First-principles data

crystal  space group  method  remark  formation energy from the elements [eV per atom]  lab value
PtNiTe2  R3m  PBE  doubtful: it includes the strain energy of another functional's geometry  -0.13  -
K2MoO4  Fd-3m  r2SCAN  doubtful: it includes the strain energy of another functional's geometry  -2.26  K2MoO4 (monoclinic, C2/m): formation enthalpy -1499 kJ/mol